Simulation summary

Within r2SCAN molecular dynamics, the recoil ejection of CuCl from the surface of initially adsorbate-free Cu(100) slab with Cl added at an areal density of 7.9 nm⁻² (kick along the outward normal to the group CuCl as a whole with ligands that it shared with its neighbours, which has 8 Cu-Cu, 1 Cu-Cl and 3 Cl-Cu bonds to the surface and whose Cu lies 1.66 Å below the highest atom, 1.01 nm² cell at 0 K, one trajectory after a recoil of 6.533 eV) is found to have a kinetic energy of the CuCl along the normal (at 129.41 fs) of 2.34 eV, a kinetic energy of the CuCl along the normal (at 154.88 fs) of 1.86 eV, a kinetic energy of the CuCl along the normal (at 179.69 fs) of 1.44 eV, a kinetic energy of the CuCl along the normal (at 212.71 fs) of 0.92 eV and a kinetic energy of the CuCl along the normal (at 257.17 fs) of 0.66 eV.